Simulation summary

HSE06 predicts that CaPbTeO6 [P312] has a theoretical band gap of 3.4 eV.
r²SCAN gives ScCo2B2C [I4/mmm] a theoretical band gap of 0.0 eV.
HSE06 predicts that orthorhombic lead(II) zirconate has a theoretical band gap of 3.9 eV.
r²SCAN gives IrInSn [P4/nmm] a theoretical band gap of 0.0 eV.
DD-r²SCANH with spin-orbit coupling predicts that ZnPtF6 [R-3] has a theoretical band gap of 6.4 eV.
HSE06 gives rhombohedral yttrium oxide chloride a theoretical band gap of 5.8 eV.
Experimentally, PbCrO4 (P21/c) has a band gap of 2.3 eV. HSE06 gives lead(II) chromate [I41/a] a theoretical band gap of 2.6 eV.
When Ga0.8Al0.2As (alloy, F-43m) is measured, the band gap is 1.76 eV (film, low temperature, -400 mV bias, photocurrent onset). HSE06 gives ordered Ga0.8Al0.2As [I-4] a theoretical band gap of 1.8 eV.
HSE06 gives lithium bisulfide [P4/nmm] a theoretical band gap of 3.9 eV.
r²SCAN predicts that Rb2Li3InO4 [Ibam] has a theoretical band gap of 3.2 eV.
r²SCAN+rVV10 gives NiThTe [P-3m1] a theoretical band gap of 0.0 eV.
r²SCAN+rVV10 predicts that K3AsSe4 [R3c] has a theoretical band gap of 1.4 eV.
r²SCAN gives GdNi4Au [F-43m] a theoretical band gap of 0.0 eV.
r²SCAN+rVV10 gives In2SiSe3 [P-1] a theoretical band gap of 0.7 eV.
r²SCAN+rVV10 predicts that TlGaF4 [Pnma] has a theoretical band gap of 4.5 eV.
r²SCAN gives Ni2Cu5Zn4 [I4/mmm] a theoretical band gap of 0.0 eV.
r²SCAN gives Sm3Sc3IrPd2 [P-62m] (remark: 4f levels left out) a theoretical band gap of 0.0 eV.
In the lab, CdGa2S4 (I-4) shows a band gap of 3.44 eV (single crystal, photoelectric measurements). HSE06 predicts that defect chalcopyrite cadmium gallium sulfide [I-4] has a theoretical band gap of 3.4 eV.
HSE06 predicts that copper(I) tetrathiophosphate [I-42m] has a theoretical band gap of 2.1 eV.
HSE06 predicts that ordered Hg0.5Zn0.5O [R-3m] has a theoretical band gap of 2.2 eV.
r²SCAN+rVV10 gives CuBeBr3 [C2/m] a theoretical band gap of 2.9 eV.
r²SCAN predicts that ordered Cs0.5Na0.5Pd2As2 [Pmc21] has a theoretical band gap of 0.0 eV.
DD-r²SCANH gives lithium titanium oxyphosphate [Pna21] a theoretical band gap of 6.4 eV.
r²SCAN gives Y2Hf2O5Se2 [I4/mmm] a theoretical band gap of 2.6 eV.